Computed values

WC gives SnSeO (P31) a calculated Eg^dir of 1.279 eV.